Ni$_{5}$Ir$_{5}$La$_{2}$ [Pmmm], Cu$_\text{Ir}$ center (next to 4 Ir and 4 Ni), 1 in 10
functional: r²SCAN
substitution energy: 0.64 eV

YPSe$_{4}$ [P$\bar{1}$], S$_\text{Se}$ center (site 1 of 4), 1 in 16
functional: r2SCAN+D3(BJ)
lattice constant a: 6.643 Å
lattice constant b: 6.830 Å
lattice constant c: 7.102 Å
mean distance from the doped site to its nearest neighbour: 2.067 Å
change in volume per atom: -1.100 %

AlVO4 [Cmcm]
functional: r2SCAN-L
remark: doubtful: it includes the strain energy of another functional's geometry
formation energy: -2.78 eV/atom

GdBaO$_{2}$ [R$\bar{3}$m]
functional: r²SCAN
volume: 17.3 Å³/atom

CaY8 [I4/mmm], neutral C interstitial, 27-atom cell
functional: HSE
density of states within about 0.4 eV of the Fermi level: 1.357 states/eV per atom

AuZnGe [F-43m], Al substituting for Zn, 1 in 8
functional: PET-OMat-S (machine-learned potential)
substitution energy: -0.29 eV

FeKCl$_{4}$ (001) surface [P2$_{1}$/c], 14.6 Å film
functional: GGA-PBEsol
surface energy: 0.05 J/m2

Fe2Co3Sb4 [Cm]
functional: PBEsol+DMFT
calculated band gap: 0.00 eV

SnZrSe$_{4}$ [I$\bar{4}$], Nb$_\text{Sn}$ center, 1 in 5
functional: HSE
substitution energy: -0.21 eV

Bi$_{2}$ZnBa$_{2}$ [C2/c], Sn$_\text{Bi}$ center, 1 in 12
functional: PET-MAD-S 1.6 (machine-learned potential)
substitution energy: 1.03 eV

Ni$_{5}$Pt$_{2}$Fe$_{2}$Mn [C2/m]
functional: HSE
density of states within about 0.4 eV of the Fermi level: 0.271 states/eV per atom
spin polarisation near the Fermi level: -30.50 %
largest spin moment on one atom: 3.871 μB

SnGe$_{11}$ [C2], B$_\text{Ge}$ center (site 4 of 6), 1 in 22
functional: r²SCAN
substitution energy: 1.48 eV

NbZr$_{2}$HfN$_{4}$ (11$\bar{2}$0) surface [R$\bar{3}$m], 8.0 Å film
functional: r²SCAN
work function: 3.24 eV

Cr$_{2}$CeCSi$_{2}$ [P4/mmm], v$_\text{Ce}^{0}$ center, 24-atom cell, from the pure elements
functional: HSE
remark: doubtful: it includes the strain energy of another functional's geometry
formation energy: 4.86 eV

AlMn$_{2}$ [I4/mmm], Re$_\text{Mn}$ center, 1 in 18
functional: r²SCAN
lattice constant a: 2.790 Å
lattice constant c: 8.856 Å
mean distance from the doped site to its 8 nearest neighbours: 2.479 Å
change in volume per atom: 1.747 %

anti-ThCr2Si2-type BiLa$_{2}$O$_{2}$
functional: HSE
density of states within about 0.4 eV of the Fermi level: 0.135 states/eV per atom

Ru$_{2}$USi$_{2}$ (100) surface [I4/mmm], 6.2 Å film
functional: GGA-PBEsol
remark: not the ground state
mean distance to the nearest neighbour: 2.472 Å
distance between the film's outermost nuclei: 4.235 Å
shortest distance between two atoms: 2.270 Å

kotulskite (PdTe), (10$\bar{1}$0) face, 10.8 Å film
functional: HSE
work function: 4.92 eV

Ni$_{7}$Ti [Fm$\bar{3}$m], Hf$_\text{Ti}$ center, 1 in 4
functional: r²SCAN
lattice constant a: 7.090 Å
mean distance from the doped site to its 12 nearest neighbours: 2.556 Å
change in volume per atom: 1.441 %

Al$_{3}$AgSc$_{4}$ [Pmmm], Al$_\text{Sc}^{0}$ center (next to 8 Al), 32-atom cell
functional: HSEsol
density of states within about 0.4 eV of the Fermi level: 0.476 states/eV per atom

Nb2PdSi2 [P4/mbm]
functional: GGA-PBEsol
lowest optical phonon at the zone centre (negative if imaginary): 122.3 cm⁻¹

Ag$_{3}$SiTe$_{4}$ [Pmn2$_{1}$]
functional: GGA-PBEsol
density of states within about 0.4 eV of the Fermi level: 0.485 states/eV per atom

Sn$_{2}$FeY$_{6}$ [P$\bar{6}$2m]
functional: vdW-DF2
calculated band gap: 0.00 eV

Ni$_{6}$ScGe$_{4}$ [P$\bar{6}$m2], Si$_\text{Ge}$ center (9-fold site), 1 in 12
functional: r²SCAN
substitution energy: -0.86 eV

Nb$_{2}$Ta$_{2}$Ti (100) surface [C2/m], 6.7 Å film
functional: HSE
work function: 3.84 eV

Ba3SrMg4 [P4/mmm], neutral Ba vacancy (14-fold site), 32-atom cell
functional: r²SCAN
mean outward shift of the defect site's first shell of neighbours: -0.404 Å
largest shift of a host atom: 0.794 Å

InVTiC [P$\bar{3}$m1], Zn$_\text{In}$ center, 1 in 8
functional: v2-sregTM
density of states within about 0.4 eV of the Fermi level: 0.514 states/eV per atom

La$_{2}$PTe (11$\bar{2}$0) surface [R3m], 17.0 Å film
functional: r²SCAN
density of states within about 0.2 eV of the Fermi level: 0.568 states/eV per atom

chalcopyrite SnCdAs$_{2}$, Rh$_\text{Sn}$ center, 1 in 8
functional: r²SCAN
lattice constant a: 6.130 Å
lattice constant c: 11.86 Å
mean distance from the doped site to its 4 nearest neighbours: 2.366 Å
change in volume per atom: -1.957 %

Pd$_{4}$La$_{2}$Sb$_{3}$As [P$\bar{4}$m2], v$_\text{La}^{0}$ center, 30-atom cell
functional: MS1
density of states within about 0.4 eV of the Fermi level: 0.442 states/eV per atom

α-V$_{2}$O$_{5}$ (100) surface, 5.3 Å film
functional: r2SCAN+D3(BJ)
electron affinity: 5.84 eV
measured: V2O5 (Pmmn): electron affinity = 6.46 eV

Pt$_{8}$Y$_{2}$P [Cm], v$_\text{Pt}^{0}$ center (site 4 of 5), 33-atom cell
functional: r2SCAN+SOC
density of states within about 0.4 eV of the Fermi level: 0.461 states/eV per atom